Calculated properties

According to GGA-PBE, MgZn$_2$O$_3$ [R3] (at p = 15 GPa) has a hole eff. mass (directional harmonic avg.) of 0.784 m_0.

At the non-SCC DFTB+LJ (tight binding) level, h-BN [P63/mmc] (-2.4% uniaxial strain along [1-100]) (remark: doubtful) shows a hole eff. mass (directional harmonic avg.) of 0.917 m_0.

At the r²SCAN level, reidite (zirconium(IV) silicate) (under biaxial strain of +2% in the (100) plane, other dimensions fixed) shows a hole eff. mass (directional harmonic avg.) of 1.507 m_0.

According to GGA-PBE, B$_2$S$_2$Te [I4$_1$md] (remark: doubtful) has a hole eff. mass (directional harmonic avg.) of 0.921 m_0.

At the GLLB-SC level, ordered Mg$_{0.25}$Zn$_{0.75}$O [P3m1] shows a hole eff. mass (directional harmonic avg.) of 0.763 m_0.

At the GGA-PBEsol level, InAl$_2$N$_3$ [Cc] (under biaxial strain of +1.5% in the (010) plane, other dimensions fixed) shows a hole eff. mass (directional harmonic avg.) of 0.646 m_0, an E$_{strained}$ − E$_{unstrained}$ of 6.428 meV/atom and an average of the two in-plane principal stresses (tension taken as positive) of 5.794 GPa.

According to GGA-PBE, elemental sulfur [P3$_1$21] (remark: doubtful: it relaxed to a cell whose proportions differ from the given one's by over 8%) has a hole eff. mass (directional harmonic avg.) of 1.652 m_0.

According to r²SCAN, ordered Zr$_{0.25}$Ti$_{0.75}$O$_2$ [P2] (-1.6% strain applied along the [001] axis) (remark: doubtful) has a hole eff. mass (directional harmonic avg.) of 2.228 m_0.

At the DFT-LDA level, ZrGeSiS$_6$ [P2] (remark: doubtful) shows a hole eff. mass (directional harmonic avg.) of 1.200 m_0.

According to PW91, silver(I) metaphosphate [Fd$\bar{3}$m] (remark: doubtful) has a hole eff. mass (directional harmonic avg.) of 1.642 m_0.

According to GGA-PBEsol, calcite-type gallium orthoborate ((0001) biaxial strain, ε = +1.2%) (remark: doubtful) has a hole eff. mass (directional harmonic avg.) of 1.422 m_0.

At the GGA-PBE level, ScLiF4 [R-3m] (remark: doubtful) shows a hole eff. mass (directional harmonic avg.) of 2.529 m_0.

At the GGA-PBE level, Cu$_2$CdSiTe$_4$ [I$\bar{4}$2m] (remark: doubtful: the gap is so narrow that the bands may be inverted) shows a hole eff. mass (directional harmonic avg.) of 0.110 m_0.

At the r²SCAN level, Pb$_3$Zr$_2$TiO$_9$ [Amm2] shows a hole eff. mass (directional harmonic avg.) of 0.584 m_0.

According to GGA-PBE, Li$_2$HfMoO$_6$ [C2] (remark: doubtful) has a hole eff. mass (directional harmonic avg.) of 2.153 m_0.

According to rSCAN, InGa2Al2N5 [R3m] has a hole eff. mass (directional harmonic avg.) of 0.677 m_0.